Simulation summary

[r²SCAN+rVV10] YAlBN3 (space group P-3m1, No. 164): density of states within about 0.4 eV of the Fermi level = 0.255 states/eV per atom
[PBEsol] Ti2HfCN2 (space group Imm2, No. 44): density of states within about 0.4 eV of the Fermi level = 0.343 states/eV per atom
[LDA] InAuO (space group Cmme, No. 67): density of states within about 0.4 eV of the Fermi level = 0.145 states/eV per atom
[PBE] WMo6CrN8 (space group Pm, No. 6), (001)-plane biaxial strain: -2%: density of states within about 0.4 eV of the Fermi level = 0.438 states/eV per atom
[PBEsol] RbAu4Ga6 (space group P-6m2): density of states within about 0.4 eV of the Fermi level = 0.307 states/eV per atom
[WC] HfSi (space group Cmcm): density of states within about 0.4 eV of the Fermi level = 0.369 states/eV per atom
[r²SCAN+rVV10] NbSn3O8 (space group R-3m, No. 166), external pressure of 2.5 GPa (remark: doubtful: the average over energy may be far from the value at the Fermi level itself, and can even change the other way): density of states within about 0.4 eV of the Fermi level = 0.248 states/eV per atom
[revTPSS] MnFeNi2 (space group Cmmm): density of states within about 0.4 eV of the Fermi level = 0.907 states/eV per atom, largest spin moment on one atom = 2.969 μB